With PBEsol, we obtain for TiTaNbN3 (Imm2) a volume of 10.1 A^3/atom.
With PBE+U, we obtain for CdCo$_3$Mn$_4$O$_{12}$ (Im$\bar{3}$) a highest spin moment of any atom of 3.740 μB.